Computed values

Al replacing Hf near the interface of an amorphous HfO₂ layer on amorphous Al₂O₃, 5.5 Å from interface 2 in a-HfO₂, coordinated by 6 O by HSE06 (remark: one site in one model) => net spin moment (charge state -1) 0.00 μB, length of the Al atom's shortest bond, to O (charge state -1) 1.833 Å, intrinsic atomic orbital (IAO) charge of the Al atom (charge state -1) 1.17 e
V_As+2F defect near the interface of Al₂O₃ on In₀.₅Ga₀.₅As(001) with an As-terminated surface, 1.1 Å into the In₀.₅Ga₀.₅As from its upper (001) interface with Al₂O₃, arsenic-terminated (interface 1) by HSE06 (remark: one site in one model) => net spin moment (charge state -1) 0.00 μB